BiAlO$_3$ [R-3]
functional: DFT (LDA)
remark: doubtful: it relaxed to a cell whose proportions differ from the given one's by over 8%
V/N: 13.4 Å³ per atom

KTlPdCl$_3$Br [Pm]
functional: hybrid DFT (HSE06)
maximum zone-centre vibrational frequency of the computational cell: 323.3 1/cm
enthalpy of mixing ΔH$_{mix}$ from the Amm2 end members Tl$_2$PdCl$_3$Br and K$_2$PdCl$_3$Br: 0.682 meV atom⁻¹

LiAu$_5$Al [P4/mmm]
functional: hybrid DFT (HSE06)
theoretical band gap E$_g$: 0.00 eV

ordered Mg$_{0.5}$Hg$_{0.5}$Te$_{0.75}$Se$_{0.25}$ [Fmm2]
functional: hybrid DFT (HSE06)
formation energy per atom: -0.70 eV/atom

CoPd$_3$Si$_8$ [Cmmm]
functional: PET-OMat-S (machine-learned potential)
V/N: 15.3 Å³ per atom

MoVS$_2$Se$_2$ [P3m1], P = 1 GPa
functional: HSE06+D3(BJ)
largest single-site spin moment (m$_{max}$): 1.054 μB

TiNbZn$_2$ [P4/mmm]
functional: r2SCAN+D3(BJ)
DOS within ~0.2 eV of E$_F$: 0.602 states/eV per atom
mean magnitude of the group velocity on the Fermi surface: 4.344 10⁵ m/s

BSi$_2$Sb [I-42d]
functional: optB88-vdW
remark: doubtful: it includes the strain energy of another functional's geometry
formation energy per atom: 0.15 eV/atom

GaAl4PAs4 [Imm2], at 1.5 GPa
functional: hybrid DFT (HSE06)
V/N: 22.0 Å³ per atom

Sn7STe6 [R-3m]
functional: MACE-MPA-0 (machine-learned potential)
formation energy per atom: -0.32 eV/atom

BeAg2GeSe4 [I-4]
functional: SCAN+rVV10
V/N: 22.6 Å³ per atom

D019 Ni$_3$In
functional: DFT (LDA)
V/N: 12.1 Å³ per atom

Sr2ZnCuO4 [Amm2]
functional: hybrid DFT (HSE06)
formation energy per atom: -1.87 eV/atom

Rh$_4$AgLi [Pmmm], +3.6% shear deformation between [010] and [001]
functional: hybrid DFT (HSE06)
frequency of the lowest Γ-point optical mode (negative values denote imaginary frequencies): 74.75 1/cm

rhombohedral potassium niobium oxide [R3m], ε$_{biax}$ = +2.4% in the (11-20) plane
functional: hybrid DFT (HSE06)
theoretical band gap E$_g$: 3.73 eV

Hf$_2$TiRh [P4/mmm]
functional: rSCAN
DOS within ~0.2 eV of E$_F$: 1.154 states/eV per atom

Sn$_2$Sb$_2$Te$_3$Se$_2$ [Cm]
functional: DFT (r2SCAN)
maximum zone-centre vibrational frequency of the computational cell: 161.8 1/cm

NaYPoTe [R-3m]
functional: DFT (r2SCAN)
m$_e$*: 0.45 m_0

Cs$_2$RbTlF$_4$ [P2/m]
functional: DFT-PBEsol
Debye temperature from elastic constants: 170.8 K

BeHg$_4$Se$_5$ [I-4]
functional: QSGW
theoretical band gap E$_g$: 0.78 eV

BeHg$_4$SSe$_4$ [R3m]
functional: PET-OMat-S (machine-learned potential)
elastic stiffness c44: 15.72 GPa
Voigt-Reuss-Hill Poisson ratio ν$_{VRH}$: 0.355
longitudinal sound velocity v$_l$ (polycrystalline): 3.060 km/s
transverse elastic wave velocity in the polycrystal: 1.450 km/s
Debye temperature from elastic constants: 161.5 K

Ga$_2$NP [R3m]
functional: DFT (LDA)
formation energy per atom: -0.36 eV/atom

orthorhombic tungsten(VI) oxide [Pbcn], P = 9 GPa
functional: M08-SO
theoretical band gap E$_g$: 6.03 eV
experimental value: WO3 (phase not stated) at ambient pressure: band gap 2.7 eV (indirect, approximate)

TaSi [Pnma]
functional: SevenNet-0 (machine-learned potential)
V/N: 15.4 Å³ per atom